First-principles data

PBE0-D3(BJ) on r²SCAN+rVV10 geometries predicts that one HF molecule in OSG (SiCOH) with one methyl group per three Si atoms (modeled as Si30C10O55H30) (most stable location in one simulation box, center-to-nearest-atom distance in undisturbed glass: 2.65 Å, shortest contact: H···O 1.70 Å) (remark: not checked against measurements; the glass is a bond-switching model) has a solution energy E_sol (gas-phase reference, negative = bound) of -0.50 eV.